NiMn2Te4 (nickel manganese telluride) [#141] | hybrid DFT (HSE06) (remark: doubtful) | largest spin moment on one atom 3.911 μB
CuB2SnO6 [P-1] | AK13 | largest spin moment on one atom 0.710 μB
Rb2MnI6 (rubidium manganese iodide) [#225] | MS1 (remark: doubtful: the moment doesn't fit the electron count, so bands are partly filled on this k-mesh) | largest spin moment on one atom 3.494 μB
Nb-V-Al compound NbV2Al [#225] | DFT-PBEsol | largest spin moment on one atom 1.429 μB
Ba2CuGe2O7 [P-421m] | DFT-PBEsol | largest spin moment on one atom 0.604 μB
BaFe2H6 [P6/mmm], (10-11) surface, 6.2 Å film | r²SCAN+rVV10 | largest spin moment on one atom 2.699 μB
orthorhombic MgSiN2 [#33], Re_Mg, x_Re = 25% | DFT (r2SCAN) (remark: doubtful: two programs disagree under PBEsol) | largest spin moment on one atom 0.453 μB
9M-BaIrO3 | hybrid DFT (HSE06) | largest spin moment on one atom 0.682 μB
UCoAs2 (uranium cobalt arsenide) [#129] | DFT-PBEsol | largest spin moment on one atom 1.054 μB
CaV4O10 (calcium vanadium oxide) [#6] | HISS | largest spin moment on one atom 0.780 μB
HoSI [#59] | rVV10 | largest spin moment on one atom 3.773 μB
CuSiO3 [#51] | mTASK (remark: not the ground state) | largest spin moment on one atom 0.707 μB
Cs2RhF4Cl2(100) surface [#139], t_film = 3.5 Å | DFT (r2SCAN) | largest spin moment on one atom 0.670 μB
Mg2CrCo3S8 (magnesium chromium cobalt sulfide) [#166] | vdW-DF-cx (remark: not the ground state) | largest spin moment on one atom 2.827 μB
SrNi2TeO6 [#146] | r²SCAN+rVV10 | largest spin moment on one atom 1.625 μB
Cs2MnBr6 (cesium manganese bromide), thin (111)-oriented layer, ~12 Å thick, indexed on the ordered crystal's axes, outermost Cs replaced by Rb | DFT (LDA) | largest spin moment on one atom 2.853 μB
Sr2CoNbO6 (strontium cobalt niobium oxide) [#225], Sn_Co, 1 of 4 replaced | DFT-PBEsol (remark: doubtful) | largest spin moment on one atom 0.266 μB
delafossite CuAlO2 [#166], Ti_Al, 1 of 16 replaced | DFT (r2SCAN) (remark: doubtful: the run may have ended in a false, metastable or unconverged electronic or spin state) | largest spin moment on one atom 0.735 μB
LaCrSe3 (lanthanum chromium selenide) [#62], (010) surface, t_film = 3.9 Å | hybrid DFT (HSE06) | largest spin moment on one atom 3.020 μB
LiFeO3 (lithium iron oxide) [#1] | vdW-DF-cx (remark: not the ground state) | largest spin moment on one atom 2.233 μB
ilmenite-type NiTiO3 | LDA+U (remark: not the ground state) | largest spin moment on one atom 1.711 μB [lab value: ordered moment = 2.25 μB (ilmenite, for Ni)]
NaNpCO5 [#31] | HLE16 | largest spin moment on one atom 2.542 μB
CsAgTeS3 [#14], Cd_Ag, 1 of 4 replaced | TASK | largest spin moment on one atom 0.109 μB
CaPuO4 (calcium plutonium oxide) [#166] | DFT-PBEsol | largest spin moment on one atom 1.966 μB
wurtzite BeO, Ge_O, 1 of 24 replaced | DFT (r2SCAN) (remark: doubtful: two programs disagree under PBEsol) | largest spin moment on one atom 0.764 μB
KMnF3 (potassium manganese fluoride), thin (100)-oriented layer, thickness of about 9 Å, with substitution of the outermost F by Cl | DFT-PBEsol | largest spin moment on one atom 4.338 μB
Fe5Ni6Ge (iron nickel germanide) [#71], (001) surface, t_film = 10.5 Å | hybrid DFT (HSE06) (remark: doubtful: the cells may be in different spin or electronic states, so their differences needn't come from the stated change) | largest spin moment on one atom 3.399 μB
EuI2 (europium iodide) [#62] | DFT (r2SCAN) | largest spin moment on one atom 6.987 μB
zinc blende GaN [#216], Cl_N, 1 of 16 replaced | DFT (LDA) | largest spin moment on one atom 0.000 μB
Zr-Sc-Co-Al compound ZrSc3Co8Al4 [#221] | DFT (r2SCAN) | largest spin moment on one atom 0.799 μB | energy of mixing from ZrCo2Al and ScCo2Al in the Pm-3m structure -0.110 meV/atom | Poisson's ratio (Hill average) 0.263 | longitudinal speed of sound in a polycrystal 6.316 km/s | transverse speed of sound in a polycrystal 3.582 km/s | elastic Debye temperature 498.7 K
Ir5Co [P-62m], (10-10) surface, 4.0 Å film | DFT-PBEsol (remark: not the ground state; doubtful) | largest spin moment on one atom 1.875 μB
NaMgCuF6 (sodium magnesium copper fluoride) [#149] | mBEEF | largest spin moment on one atom 1.176 μB